DFT results

Crystal; Symmetry; System; Theory; Net moment [μB/atom]
orthorhombic Fe₂OTeCl₂; Pmmn, no. 59; at a pressure of 1 GPa; rVV10; 1.09